Calculations on a Pb(Ga) center (site 2 of 2) in AlGa3P4 in Amm2 (on 1 of 12 sublattice sites) with MACE-MPA-0 (machine-learned potential) yield a substitutional energy of 2.1 eV.
Calculations on a Sb(As) center (site 2 of 4) in Al5GaAs6 in Pmm2 (on 1 of 12 sublattice sites) with MS2 (remark: doubtful: it includes the strain energy of another functional's geometry) yield a substitutional energy of 0.8 eV.
With DFT (LDA), we obtain for Cl substituting for S in 1T-HfS2 in P-3m1 (under -3% of biaxial strain in the (0001) plane, 1 in 18) (remark: doubtful: it includes the strain energy of another functional's geometry) a substitutional energy of -0.5 eV.
Calculations on Br substituting for S (site 1 of 2) in Hg2SSe in P3m1 (1 in 8) with DFT-r2SCAN yield a substitutional energy of -0.3 eV.
Calculations on Cu substituting for Au (next to 2 Ag and 10 Au) in AgAu7 in Fm-3m (1 in 28) with PET-MAD-S 1.6 (machine-learned potential) yield a substitutional energy of 0.1 eV.
Calculations on a Ga(Si) center (site 4 of 5) in SnSi5Ge6 in Pm (on 1 of 10 sublattice sites) with DFT-PBE yield a substitutional energy of 0.1 eV.
Calculations on Ga substituting for Sc in rock-salt ScN in Fm-3m (1 in 16) with PET-OMAD-S (machine-learned potential) yield a substitutional energy of 4.3 eV.
With MACE-MPA-0 (machine-learned potential), we obtain for an Al(Si) center (site 2 of 2) in Si3As4 in P31c (on 1 of 12 sublattice sites) a substitutional energy of -0.6 eV.
With DFT-r2SCAN, we obtain for a Hg(Al) center in AlGa2PAs2 in I-4m2 (on 1 of 5 sublattice sites) (remark: doubtful: it includes the strain energy of another functional's geometry) a substitutional energy of 2.4 eV.
With DFT-PBEsol, we obtain for a W(Nb) center in Nb2O5 in Pbam (on 1 of 8 sublattice sites) a substitutional energy of 2.3 eV.
Calculations on an O(N) center (next to 3 Hf and 3 Zr) in Zr2HfCN2 in P3m1 (on 1 of 8 sublattice sites) with DFT-r2SCAN yield a substitutional energy of -1.5 eV.
Calculations on a Pb(Sb) center in BiSbSe3 in R3m (on 1 of 7 sublattice sites) with DFT (LDA) (remark: doubtful: it includes the strain energy of another functional's geometry) yield a substitutional energy of -0.1 eV.
Calculations on Hf substituting for V (site 3 of 3) in Bi3V3N8 in Pm (1 in 6) with DFT-r2SCAN yield a substitutional energy of -0.4 eV.
Calculations on a Bi(Hf) center in HfTi3CN3 in R3m (on 1 of 4 sublattice sites) with DFT-r2SCAN (remark: doubtful) yield a substitutional energy of 8.5 eV.
Calculations on an Al(Zn) center (next to 2 S and 2 Se) in Zn3S2Se in Imm2 (on 1 of 15 sublattice sites) with DFT-PBE (remark: doubtful: it includes the strain energy of another functional's geometry) yield a substitutional energy of 0.9 eV.
Calculations on a Cl(O) center (site 4 of 4) in ZnMg3O4 in Pmm2 (on 1 of 16 sublattice sites) with SevenNet-l3i5 (machine-learned potential) yield a substitutional energy of 3.3 eV.
With PET-OMAD-S (machine-learned potential), we obtain for a Sb(Te) center (next to 2 Hf and 1 Ta) in TaHfTe4 in P2/m (on 1 of 16 sublattice sites) (remark: doubtful: it includes the strain energy of another functional's geometry) a substitutional energy of 1.0 eV.
With PET-MAD-S 1.6 (machine-learned potential), we obtain for an I(Te) center in 1T-PtTe2 (on 1 of 18 sublattice sites) (remark: doubtful: it includes the strain energy of another functional's geometry) a substitutional energy of 0.4 eV.
With DFT-r2SCAN, we obtain for an Al(Ge) center (site 3 of 9) in SnGe3 in P3m1 (on 1 of 27 sublattice sites) a substitutional energy of -0.1 eV.
Calculations on Pt substituting for Cu in AgCuAl6 in P4/mmm (1 in 4) with DFT (LDA) yield a substitutional energy of -1.8 eV.
Calculations on a P(C) center (site 3 of 6) in TaSi5C6 in P3m1 (on 1 of 24 sublattice sites) with PET-OMat-S (machine-learned potential) yield a substitutional energy of 1.3 eV.
With MACE-MPA-0 (machine-learned potential), we obtain for a Si(Ga) center in AlGaCoFe in P4mm (on 1 of 8 sublattice sites) a substitutional energy of -0.8 eV.
Calculations on a Pb(In) center (site 2 of 4) in AlIn4P5 in Cm (on 1 of 12 sublattice sites) with DFT-PBEsol yield a substitutional energy of 1.6 eV.
With MACE-MPA-0 (machine-learned potential), we obtain for a Pt(Ni) center (site 1 of 2) in FeNi3 in I4/mmm (on 1 of 24 sublattice sites) a substitutional energy of -0.2 eV.